Calculated properties

| compound | space group | case | method | remark | result |
|---|---|---|---|---|---|
| Nb<sub>2</sub>Ta<sub>3</sub>Hf<sub>2</sub>C<sub>7</sub> | R-3m | - | r2SCAN+SOC | - | DOS within ~0.4 eV of E<sub>F</sub> 0.278 states/eV per atom |
| MgRh6Si4 | P-6m2 | Ge substituting for Si (9-fold site), 1 in 12 | r2SCAN-L | - | DOS within ~0.4 eV of E<sub>F</sub> 0.395 states/eV per atom |
| AlGaZnSc | Pmmm | neutral Al antisite on the Sc site, 32-atom cell | r²SCAN | - | DOS within ~0.4 eV of E<sub>F</sub> 0.325 states/eV per atom |
| Ni<sub>5</sub>PtSe<sub>8</sub> | I-4m2 | neutral Ni vacancy defect (6-fold site), 28-atom cell | GGA-PBEsol | - | DOS within ~0.4 eV of E<sub>F</sub> 0.600 states/eV per atom |
| GaIr<sub>2</sub>Mg<sub>2</sub> | P4/mbm | neutral Ga vacancy defect, 40-atom cell | SCAN | - | DOS within ~0.4 eV of E<sub>F</sub> 0.382 states/eV per atom |
| YMg<sub>2</sub> | I4<sub>1</sub>/amd | - | optB86b-vdW | - | DOS within ~0.4 eV of E<sub>F</sub> 0.985 states/eV per atom |
| Sn<sub>7</sub>LiRh<sub>4</sub> | Imma | far pair | LAK | - | DOS within ~0.4 eV of E<sub>F</sub> 0.376 states/eV per atom |
| La<sub>2</sub>AsTe | R3m | - | SCAN+rVV10 | - | DOS within ~0.4 eV of E<sub>F</sub> 0.501 states/eV per atom |
| Zn<sub>11</sub>CaBa<sub>2</sub> | Immm | - | r²SCAN | doubtful: the cells may differ in a second way, such as a distortion that only some of them made, so their differences needn't come from the stated change | DOS within ~0.4 eV of E<sub>F</sub> 0.432 states/eV per atom; isotropic shear modulus μ (Hill approximation) 20.39 GPa; Young's modulus E in the Hill approximation 52.90 GPa |
| Ni<sub>7</sub>Rh | Fm-3m | Pt substituting for Ni (next to 10 Ni and 2 Rh), 1 in 28 | GGA-PBEsol | - | DOS within ~0.4 eV of E<sub>F</sub> 1.522 states/eV per atom; near-E<sub>F</sub> spin polarization -51.32 %; total spin moment per cell 20.84 Bohr magnetons; maximum local spin moment 0.804 Bohr magnetons |
| AlRu<sub>4</sub>Ti<sub>5</sub> | P4/mmm | neutral interstitial H, 40-atom cell | SG4 | - | DOS within ~0.4 eV of E<sub>F</sub> 0.536 states/eV per atom |
| Fe<sub>3</sub>Ru<sub>3</sub>V<sub>2</sub> | R3m | Os substituting for Fe (next to 1 Fe, 7 Ru and 6 V), 1 in 12 | OFR2 | - | DOS within ~0.4 eV of E<sub>F</sub> 0.813 states/eV per atom; near-E<sub>F</sub> spin polarization -1.82 %; total spin moment per cell 30.67 Bohr magnetons; maximum local spin moment 2.887 Bohr magnetons |